- Al3PAs2 (P3m1): GGA-PBE C$_{13}$ 35.85 GPa, C$_{33}$ 144.8 GPa, C$_{44}$ 37.20 GPa, VRH Poisson's ratio 0.255, estimated Vickers hardness (empirical correlation) 6.365 GPa, longitudinal wave speed c$_L$ in a polycrystal 6.329 km/s
- RhCo (P$\bar{6}$m2): GGA-PBE C$_{13}$ 121.0 GPa, C$_{33}$ 404.6 GPa, C$_{44}$ 92.26 GPa, highest spin moment of any atom 1.916 Bohr magnetons, isotropically averaged Drude plasma energy 6.285 eV, ab-plane unscreened plasma frequency 6.616 eV
- LiCaSb (P4/nmm): GGA-PBEsol C$_{13}$ 25.79 GPa, C$_{33}$ 51.75 GPa, C$_{44}$ 30.94 GPa, VRH Poisson's ratio 0.209, longitudinal wave speed c$_L$ in a polycrystal 4.482 km/s, v$_t$ (polycrystal) 2.719 km/s
- Sn$_3$BrI$_5$ (P3m1): r2SCAN+rVV10 C$_{13}$ 9.92 GPa, C$_{33}$ 20.15 GPa, C$_{44}$ 6.09 GPa, VRH Poisson's ratio 0.297
- WO$_2$ (P6$_3$/mmc): PBE+D3(BJ) C$_{13}$ 10.13 GPa, C$_{33}$ 58.50 GPa, C$_{44}$ 10.48 GPa, VRH Poisson's ratio 0.264
- MoSeTe (P$\bar{6}$m2): LDA C$_{13}$ 14.69 GPa, C$_{33}$ 54.64 GPa, C$_{44}$ 23.49 GPa, VRH Poisson's ratio 0.194
- Na4HgSb2 (R-3m): WC C$_{13}$ 7.31 GPa, C$_{33}$ 46.23 GPa, C$_{44}$ 3.56 GPa, VRH Poisson's ratio 0.300, longitudinal wave speed c$_L$ in a polycrystal 2.831 km/s, v$_t$ (polycrystal) 1.512 km/s
- Zr$_3$PtS$_8$ (R$\bar{3}$m): GGA-PBE C$_{13}$ 17.40 GPa, C$_{33}$ 65.30 GPa, C$_{44}$ 16.32 GPa, VRH Poisson's ratio 0.253, longitudinal wave speed c$_L$ in a polycrystal 3.923 km/s, v$_t$ (polycrystal) 2.256 km/s
- YAlN$_2$ (R$\bar{3}$m): GGA-PBEsol C$_{13}$ 97.39 GPa, C$_{33}$ 419.3 GPa, C$_{44}$ 107.8 GPa, VRH Poisson's ratio 0.282, longitudinal wave speed c$_L$ in a polycrystal 7.934 km/s, v$_t$ (polycrystal) 4.373 km/s
- ordered In$_{0.5}$Ga$_{0.5}$S (P$\bar{6}$m2): PBE+D3(BJ) C$_{13}$ 11.33 GPa, C$_{33}$ 39.05 GPa, C$_{44}$ 8.99 GPa
- ZrSSe (P3m1): LDA C$_{13}$ 12.77 GPa, C$_{33}$ 54.22 GPa, C$_{44}$ 16.68 GPa, VRH Poisson's ratio 0.215
- TiS2 (P-3m1): LDA C$_{13}$ 14.99 GPa, C$_{33}$ 63.55 GPa, C$_{44}$ 21.92 GPa, VRH Poisson's ratio 0.202
- MgZnSn$_2$O$_6$ (R3): LDA C$_{13}$ 103.5 GPa, C$_{33}$ 236.5 GPa, C$_{44}$ 56.62 GPa, VRH Poisson's ratio 0.322, longitudinal wave speed c$_L$ in a polycrystal 6.457 km/s, v$_t$ (polycrystal) 3.312 km/s
- CaPbS2 (P4/mmm): GGA-PBE C$_{13}$ 20.41 GPa, C$_{33}$ 125.2 GPa, C$_{44}$ 21.96 GPa, VRH Poisson's ratio 0.255, longitudinal wave speed c$_L$ in a polycrystal 4.384 km/s, v$_t$ (polycrystal) 2.515 km/s
- CdMg$_3$S$_3$Te (P3m1): GGA-PBEsol C$_{13}$ 37.06 GPa, C$_{33}$ 76.52 GPa, C$_{44}$ 12.61 GPa, VRH Poisson's ratio 0.364, longitudinal wave speed c$_L$ in a polycrystal 4.633 km/s, v$_t$ (polycrystal) 2.142 km/s
- ordered AlSe$_{0.5}$S$_{0.5}$ (P$\bar{6}$m2): PBE+D3(BJ) C$_{13}$ 10.71 GPa, C$_{33}$ 38.79 GPa, C$_{44}$ 9.43 GPa